Calculated properties

Q: What does HSE06 ΔSCF on r2SCAN+rVV10 geometries give for an N atom (in C5H16NSi, which has no bond to the surface; bonded to H, 2 C and Si; donating an H bond to O) of reacted SiMe3(NMe2) (turned into C5H16NSi (with H from the slab, with no bond to the surface)) on hydroxylated anatase TiO2(001) slab with 4.7 terminally bound OH per nm² of surface (adsorbed at an areal density of 0.78/nm²) (remark: its lab check passed, but had no case like this; the real surface's full reconstruction is left out; other products may be lower)?
A: The EB(N 1s) (adsorbate-free surface E_vac = 0, calibrated to one experimental line) is 406.71 eV.

Task: estimate the rev-vdW-DF2 on r2SCAN+rVV10 geometries result for single gallium adatom on a suspended hexagonal SiO2 bilayer without defects (remark: the same calculation in r2SCAN+rVV10 missed its lab check).
Answer: maximum binding energy over all sites, relative to the free atom (positive = bound) 0.20 eV and transition-state energy relative to the isolated atom, for passage through the sheet 0.71 eV

Q: What does RPBE//rev-vdW-DF2 give for Ir(CH3NC(CH2)NCH3)(CO)2 adsorbed on Si-terminated IrSi(011) (axes b < a < c) (remark: the same calculation in rev-vdW-DF2 missed its lab check)?
A: The energy of formation from Ir(s), CH4(g), NH3(g), H2O(g) and H2(g) is 8.81 eV.

Q: What does r2SCAN with semicore states give for a Zn atom (bonded to 4 O at 1.94 to 2.08 Å) in reduced-density amorphous InGaZnO4 (ρ = 5.24 g cm⁻³) (quenched sample no. 8, free of defects) (remark: such values missed their lab check; a learned potential made the glass)?
A: The C_Q(⁶⁷Zn) is 22.0 MHz.

Q: What does PW6B95-D3(BJ)//ωB97X-D3(BJ) give for the gas-phase reaction Hf(CH3O)(MeCp)2(CH3) + Si(OH)(NH2)3 → Hf(OSi(NH2)3)(CH3O)(MeCp)(CH3) + MeCpH (second reactant: a molecular model of a silanol on nitride; surface modeled: silicon nitride; MeCpH: 1-methylcyclopentadiene) (remark: not checked against measurements)?
A: The ΔrH(298 K) is -12.1 kJ/mol.

Q: What does r2SCAN+rVV10 give for the band of the antisymmetric deformation of CH3 bonded to Si (6 modes per cell) at the reacting site after the step Si-H* + SiMe3(NMe2) → Si-SiMe3* + HNMe2 on hydrogen-terminated silicon (100)-(2×1) with one hydrogen atom at each end of every dimer (lateral cell size 1.2 nm²) (remark: the product may have lower forms)?
A: The lowest harmonic frequency in the band is 1425 cm⁻¹ and the ω_harm (highest mode of the band) is 1448 cm⁻¹.

Task: estimate the RPBE on rescaled r2SCAN geometries result for an unsupported 2.18-nm-thick nanosheet with (111) faces, made of NiSi2 (space group Fm-3m) (21 atomic planes, both surfaces ending in Si 0.78 Å above the adjacent Ni plane as cut) (remark: not checked against measurements).
Answer: E − E_bulk per atom at 0 K 0.069 eV atom⁻¹ and effective surface energy γ_eff at 0 K (excess energy per nominal area) 0.90 J/m2

Task: estimate the DFT-LDA result for the polar Pca2₁ phase of Hf0.5Zr0.5O2 with 3.12 cat.% Sr and compensating vacancies on 1.56% of O sites ((111) film, +3% biaxial strain, Zr16Hf15SrO63 SQS cell, single domain, axis 1 = long axis, axis 3 ∥ P (fluorite reference)) (remark: not checked against measurements).
Answer: piezoelectric coefficient e31 -1.55 C/m², piezoelectric coefficient e32 -1.78 C/m², piezoelectric coefficient e15 -0.22 C/m² and piezoelectric coefficient e24 0.94 C/m²

Q: What does RPBE on r2SCAN geometries give for Rh on Hf's site in amorphous Hf41Si11N48 (mean over sites) (remark: not checked against measurements; a learned potential made the glass; some hops differ from the host atom's; some hops don't start from their lowest state; sites were chosen for an easy hop of the host's atom)?
A: The solute–vacancy binding energy for an adjacent Hf vacancy (positive = attraction) is -0.90 eV and the vacancy-hop activation energy relative to Hf self-diffusion (migration barrier difference minus binding energy) is 0.04 eV.

Q: What does rev-vdW-DF2 give for the reaction cyclo[CCHCHCHCH]* → CHCHCHCHC* on Si-terminated PtSi(011) (axes b < a < c)?
A: The stretched C–C distance of the dissociating bond in the transition state is 2.59 Å, the ν_imag of the transition state (magnitude, slab frozen) is 376 cm⁻¹, the Q_ads^TS (Bader, net) is -1.47 e and the ZPE difference between transition state and initial state is -0.11 eV.

Q: What does B2GP-PLYP-D3(BJ)//ωB97X-D3(BJ) give for gaseous As(OMe)2 (name: dimethoxoarsenic) (remark: not checked against measurements)?
A: The vertical IP is 7.77 eV, the adiabatic ionization energy (AIE) is 6.86 eV, the electron affinity (vertical) is 0.58 eV, the EA (adiabatic) is 0.87 eV and the first VDE of the corresponding monoanion is 1.04 eV.

Q: What does HISS + transition-state theory with a kT/h prefactor give for a-SiO2/a-InGaZnO4 interface with a nearby oxygen vacancy (1.6 Å into the amorphous SiO2 from interface 1, total charge +2, reaction: H in the O vacancy + H on a nearby anion → the vacancy + H2) (remark: one path at one site in one model; an end point may not be fully relaxed; may include a change elsewhere in the stack; more than one step, with one saddle converged; not checked against measurements)?
A: The log10 of the ZPE-corrected reverse rate constant in s⁻¹ at 125 °C is 8.9 and the log10 of the ZPE-corrected reverse rate constant in s⁻¹ at 400 °C is 10.8.

Task: estimate the CCSD(T)//PBE0-D3(BJ) result for the gas-phase reaction ZrCl3(StBu) → ZrCl3(SH) + Me2C=CH2 (remark: not checked against measurements).
Answer: ΔH_rxn at 298 K 81.7 kJ/mol

Task: estimate the r2SCAN+rVV10 result for wurtzite AlN containing 33.3 at.% lanthanum relative to total cations ((0001) epitaxial film, biaxial strain of -2%, alloy modelled by one Al32La16N48 SQS, spatially uniform P reversal passing through hexagonal BN-like layers).
Answer: mean anion–cation relative displacement 1.369 Å and path-averaged dynamical charge of the anion -2.90 e

Task: estimate the RPBE//rev-vdW-DF2 result for splitting of chemisorbed WF3 into adsorbed WF2 and a fluorine adatom on Si-terminated WSi2(112) with the tetragonal structure (remark: this method puts whole depositions too far uphill).
Answer: ΔE of reaction with adsorbates at infinite separation -1.55 eV

Task: estimate the DFT (PBEsol) result for a substitutional F impurity at the C site in 4H-SiC (4H polytype, hexagonal C site, charge state -1, F relaxed off-center) (remark: from a small supercell, whose images affect the defect strongly).
Answer: distance r(F–Si) to the nearest Si (counting atoms neighbouring F or its initial position) 1.68 Å, F–Si stretching force constant for the nearest Si among the neighbors of F and of its initial site 14.2 eV/Å², interatomic distance from F to its 2nd nearest Si among the neighbours of F and of its original site 2.29 Å, longitudinal force constant between F and the 2nd nearest of the Si atoms neighboring it or its starting site -1.3 eV/Å², fluorine–silicon separation (3rd closest Si atom neighbouring F or its initial position) 2.40 Å and stretching constant k(F–Si) for the 3rd nearest Si among atoms neighboring F or its starting site 0.7 eV/Å²

Q: What does ωB97M-V/SMD//B3LYP-D4 give for the intermediate of the Si(OH)3-OSiH3 + F⁻ reaction (Si–O cleavage, aqueous, SiO2 cluster model) (1 further explicit water, etchant at 1 mol/L, associative path; at this point: adduct)?
A: The Si–O(leaving group) Wiberg bond index is 0.52, the intrinsic atomic orbital (IAO) charge on the Si center is 1.90 e, the leaving-oxygen IAO charge is -1.02 e and the new-bond Si–F Wiberg index is 0.46.

Q: What does CCSD(T)//ωB97X-D3(BJ) give for the gas-phase DEA reaction BHI2 + e⁻ → BHI + I⁻ (remark: not checked against measurements)?
A: The thermodynamic energy threshold E_thr at 0 K is 0.52 eV.

Q: What does DFT (r2SCAN) give for interstitial H in amorphous Ga-Zn oxide (Ga:Zn = 1:1) (162-atom sample no. 6, Fermi level at the conduction band minimum, against ½H2) (remark: a learned potential made the glass; not checked against measurements; includes a lasting rearrangement of the glass)?
A: The E_form at the most stable site (OH beside 2 trapped e⁻, q = -1) is 0.43 eV.

Q: What does B2GP-PLYP-D3(BJ)//ωB97X-D3(BJ) give for gaseous Me-amd (name: the neutral radical of the N,N'-dimethylacetamidinato ligand)?
A: The EA (adiabatic) is 1.77 eV.

Task: estimate the harmonic transition-state theory on RPBE//rev-vdW-DF2 result for the reaction SiH2Cl2* → SiH2Cl* + Cl* on Si-terminated CoSi2(111) precovered with 6.3 CH2CHCH2 per nm² (1.12 nm² cell) (remark: the surface itself rearranges; the layer rearranges into a higher form than its reference, and a lower one may exist; the search may have missed a lower arrangement of the layer; only an estimate, as no saddle converged; the reactant is unbound in this method, so this means little).
Answer: decadic logarithm of the forward rate coefficient in s⁻¹ at 200 °C -80.7, decadic logarithm of the forward rate coefficient in s⁻¹ at 300 °C -64.8 and decadic logarithm of the forward rate coefficient in s⁻¹ at 400 °C -53.6

Task: estimate the ωB97M-V/SMD//B3LYP-D4 result for the aqueous cleavage of the Ge-Sn bond of Ge(OH)3-SnH3 (a cluster model of GeSn) by HF (3 further explicit waters, etchant at 1 mol/L, associative path) (remark: this method missed its lab check).
Answer: maximum Gibbs energy rise from the reactants or any minimum to a later transition state at 25 °C 135.0 kJ/mol, log₁₀(k_TST/s⁻¹) per bond (25 °C, [etchant] = 1 M) -10.9 and dilute-limit log k at 25 °C (k = second-order Eyring rate constant per bond in M⁻¹ s⁻¹) -10.9

Task: estimate the RPBE on rescaled rev-vdW-DF2 geometries result for a single Hf_Si defect 4.4 Å beneath the Si-terminated (111) surface of C54-TiSi2 (lattice parameters a < b < c) (remark: the same calculation in rev-vdW-DF2 missed its lab check on pure metals; the clean surface is partly reconstructed).
Answer: ΔE_sub (Hf from Hf(s), Si to Si(s)) 1.22 eV

Task: estimate the RPBE//r2SCAN+rVV10 result for the reaction BuPO3H2 → O2P(OH)Bu* + H* (by O-H scission; BuPO3H2 = butylphosphonic acid) on bare (110) face of tungsten (lateral cell area: 1.13 nm²) (remark: not checked against measurements).
Answer: reaction energy to the adsorbed products relative to the separated reactants (annealed surface) -1.71 eV

Task: estimate the r2SCAN+rVV10 result for the reaction Si-CH3 + HCl → Si-Cl + CH4 of one molecule with one Si-CH3 bond in porous OSG low-k dielectric (SiCOH) with Si:CH3 = 3:2 (represented by Si27C18O45H54) (at one 1.84 Å bond picked for a low product, with the attacked Si bonded to 3 O and 1 C, and the leaving C to 3 H and 1 Si at angles of 110°, 111° and 111° to the bond, before the molecule comes) (remark: the glass is a bond-switching model).
Answer: net charge on the attacked Si by Bader partitioning 3.16 e and Bader charge on the leaving C atom -0.74 e

Q: What does ωB97M-V//ωB97X-D3(BJ) give for gaseous Ru(CO)(N2) (name: carbonyl(dinitrogen)ruthenium) (remark: not checked against measurements; unsure, as CCSD(T) disagrees)?
A: The electron affinity (vertical) is 0.97 eV, the EA (adiabatic) is 1.06 eV and the first VDE of the corresponding monoanion is 1.16 eV.

Task: estimate the DD-RSH-CAM result for interstitial P in beta-MoSi2 (space group P6222).
Answer: dNN(P–Si) at q = -1 2.11 Å

Task: estimate the RPBE + Boltzmann transport result for D022 VNi3 (remark: the same calculation in r2SCAN missed its lab check).
Answer: a-axis phonon-limited resistivity at 295 K 15.8 μΩ cm, ρph along the c axis at 295 K 15.5 μΩ cm and orientationally averaged phonon-limited resistivity at 295 K 15.7 μΩ cm

Q: What does r2SCAN+rVV10//rev-vdW-DF2 give for CHC* dissociation into CH* and C* on Mo(111) (remark: not checked against measurements)?
A: The ΔE of reaction with adsorbates at infinite separation is 0.49 eV.

Task: estimate the ωB97M-V/C-PCM//B3LYP-D4 result for the reaction GeH3-OH + F⁻ (Ge–O cleavage, aq) (plus 3 explicit H2O, etchant conc. 1 M, proceeding associatively) (remark: this method missed its lab check).
Answer: ΔG(separated reactants → reactant complex) at 25 °C 26.1 kJ/mol, ΔGIM relative to the sum of the isolated reactants (adduct intermediate, T = 25 °C) 33.6 kJ/mol and G(product complex) − G(separated reactants) at 25 °C 33.9 kJ/mol

Task: estimate the rev-vdW-DF2 result for CH3NCH adsorbed on Co/Si-terminated CoSi(100).
Answer: net Bader charge of the adsorbate -0.62 e, work function change upon adsorption at one adsorbate per 1.17 nm² -0.63 eV and maximum harmonic vibrational wavenumber of the adsorbate 3016 cm⁻¹

Task: estimate the ωB97X-D3(BJ) result for the gas-phase ligand exchange Rh(acac)(cod) + AlH3 → RhH(cod) + AlH2(acac) (acac: acetylacetonate, cod: 1,5-cyclooctadiene).
Answer: singlet TS entropy with respect to the isolated reactants (step 2 of 2, 298 K, 1 bar) -148.3 J/(mol K) and ΔZPE‡ relative to separated reactants (singlet path, step 2 of 2) 10.4 kJ/mol